Computed values

formula; space group; theory; remark; result
Y2Sb6Si2B9N9Te6; P3; r²SCAN+D4; -; "shear modulus μ 26 GPa; elastic modulus 65 GPa"
LiAl(CN2)2; Pbcn; HSE06 hybrid DFT; -; theoretical Eg^dir 4.84 eV
GdLuY2RuBr5; P4_2/nnm; r2SCAN meta-GGA; -; "shear modulus μ 16 GPa; elastic modulus 39 GPa"
intermetallic Fe3Ni2Cu3; P4/mmm; r2SCAN meta-GGA; -; "shear modulus μ 77 GPa; elastic modulus 201 GPa"
manganese hafnium molybdenum nitride (MnHf2MoN2); P4mm; r2SCAN meta-GGA; the magnetic order is undecided; magnetization M 0.0 μB/atom
holmium cobalt iron chloride (HoCoFeCl7); P-1; r²SCAN+U+rVV10; 4f levels left out; theoretical VBM–CBM gap 2.4 eV
strontium lanthanum copper oxide (SrLa2CuO5); C2/m; r2SCAN meta-GGA; -; "theoretical density 6.13 g cm⁻³; ΔE vs. competing phases 114 meV per atom; E_coh per atom 5.89 eV/atom"
K9MnGa4O10(OH)4F4; C222; r2SCAN meta-GGA; -; heat of formation -2.0 eV/atom